Simulation summary

| crystal | symmetry | theory | result | measured |
|---|---|---|---|---|
| NdYb3S6 | P21/m | r²SCAN+rVV10 | 5d-projected local density of states at the Fermi level per eV per neodymium atom 0.030; 5d-projected local density of states at the Fermi level per eV per ytterbium atom 0.032; 4f-projected local density of states at the Fermi level per eV per ytterbium atom 1.33; 3p-projected local density of states at the Fermi level per eV per sulfur atom 0.20 | - |
| MgGa2Br2Cl6 | P-3 | r²SCAN+rVV10 | band center ε_3p − E_VBM of occupied Cl states -2.61 eV | - |
| MgCo4O8 | C2/m | r²SCAN+U | V_zz at the Mg nucleus 0.27 ×10²¹ V/m²; EFG asymmetry parameter η at the Mg site 0.36; Mg quadrupolar coupling magnitude 1.28 MHz; highest nuclear quadrupole resonance frequency of magnesium 0.375 MHz | - |
| Bi12PtCl12 | P1 | r²SCAN+rVV10 | mean atoms-in-molecules (AIM) charge on Bi 0.76 e; mean atoms-in-molecules (AIM) charge on Pt -1.18 e; mean atoms-in-molecules (AIM) charge on Cl -0.66 e | - |
| GaTiV2O6 | R3 | r²SCAN+U | magnetic moment per atom 0.00 Bohr magnetons per atom | - |
| WMo2 | P-3m1 | DFT-r2SCAN | elastic constant C11 466 GPa; elastic constant C12 192 GPa; elastic constant C13 208 GPa; elastic constant C33 451 GPa; elastic constant C44 153 GPa; elastic constant C14 24.0 GPa | - |
| CaMg2In | F-43m | DFT-r2SCAN | ΔH_f -0.26 eV/atom | - |
| ordered In0.125Al0.875N | Cm | DFT-r2SCAN | mean atoms-in-molecules (AIM) charge on In 1.54 e; mean atoms-in-molecules (AIM) charge on Al 2.48 e; mean atoms-in-molecules (AIM) charge on N -2.36 e | - |
| Na4PbCl6 | Cmcm | r²SCAN shifted to the HSE06 gap with spin–orbit coupling | a-axis refractive index at 589 nm 1.87; refractive index at 589 nm for light polarized along b 1.82; c-axis refractive index at 589 nm 1.80 | - |
| C6H11O5N | P1 | r²SCAN+rVV10 | elastic constant C11 55.4 GPa; elastic constant C12 21.1 GPa; elastic constant C13 12.5 GPa; elastic constant C22 48.5 GPa; elastic constant C23 12.0 GPa; elastic constant C33 31.4 GPa | - |
| Rb2KPdO2 | Pnnm | r²SCAN+rVV10 | ΔH_f -0.99 eV/atom | - |
| Sc3AsSe2 | C2/m | DFT-r2SCAN | elastic constant C44 68.0 GPa; elastic constant C55 68.1 GPa; elastic constant C66 54.2 GPa; elastic constant C15 -20.0 GPa; elastic constant C25 20.1 GPa; elastic constant C35 0.0 GPa | - |
| HfTiCo2Sb2 | Pm | DFT-r2SCAN | Sb 5s orbital occupancy per atom 1.5; band center ε_5s − E_VBM of occupied Sb states -9.95 eV; Sb 5p orbital occupancy per atom 3.7; band center ε_5p − E_VBM of occupied Sb states -3.44 eV | - |
| Ca3ZnSn2 | Pnma | DFT-r2SCAN | calculated E_g^SOC 0.00 eV | - |
| Li4TaVO6 | C2 | r²SCAN+U | Ta 5d orbital occupancy per atom 2.4; band center ε_5d − E_VBM of occupied Ta states -5.61 eV; V 3d orbital occupancy per atom 3.2; band center ε_3d − E_VBM of occupied V states -2.35 eV; O 2p orbital occupancy per atom 5.1; band center ε_2p − E_VBM of occupied O states -4.06 eV | - |
| Gd2Si2O7 | P41212 | DFT-r2SCAN | V_zz at the Gd nucleus -17.8 ×10²¹ V/m²; EFG asymmetry parameter η at the Gd site 0.80; Gd quadrupolar coupling magnitude 547 MHz; highest nuclear quadrupole resonance frequency of gadolinium 301 MHz; V_zz at the Si nucleus -3.03 ×10²¹ V/m²; EFG asymmetry parameter η at the Si site 0.79 | - |
| C11H11N3O2 | Cc | r²SCAN+rVV10 | hole effective mass along b 11 m_0; hole effective mass along c 15 m_0 | - |
| HoMoO4F | P21/c | DFT-r2SCAN | mean atoms-in-molecules (AIM) charge on Ho 2.33 e; mean atoms-in-molecules (AIM) charge on Mo 2.78 e; mean atoms-in-molecules (AIM) charge on O -1.08 e; mean atoms-in-molecules (AIM) charge on F -0.80 e | - |
| Li4ZnReO6 | C2 | DFT-r2SCAN | electron effective mass along a direction 3° from [100] 2.0 m_0; effective electron mass in the b direction 5.4 m_0; m_e* (3° from c*) 9.7 m_0 | - |
| Ba2Ag3SnBi4 | P-4m2 | r²SCAN+rVV10 | worst-axis resistivity scaling figure of merit ρ_0 × λ 302 ×10⁻¹⁶ Ω m² | - |
| FrRbSnO3 | C2/c | DFT-r2SCAN | minimum Sn–O interatomic distance 1.95 Å; minimum Rb–O interatomic distance 2.80 Å; minimum Fr–O interatomic distance 3.04 Å | - |
| Ba3MnTa2O9 | P-3m1 | r²SCAN+U | modulus of rigidity 79.9 GPa; Young's modulus 203 GPa; Poisson's coefficient ν 0.27; volumetric mass density 7.66 g/cm³; modulus of hydrostatic compression 147 GPa; A^U 0.09 | density = 7.709 g/cm³ (hexagonal perovskite, ceramic, X-ray density) |
| LaPdZn2Si | Imm2 | DFT-r2SCAN | real permittivity ε′ at 633 nm -4.6; dielectric loss factor ε″ at 633 nm wavelength 15 | - |
| CsPbRhCl6 | P312 | r²SCAN+rVV10 | ab-plane effective electron mass 6.1 m_0; m_e*[001] 5.2 m_0 | - |